{"compound": "HfNbV₂O₈", "space_group": "Pmmm, #47", "method": "PBE+U", "remark": "doubtful: it includes the strain energy of another functional's geometry", "mixing energy relative to HfV₃O₈ and HfNb₃O₈ in the Pmmm structure [meV/atom]": -99.97}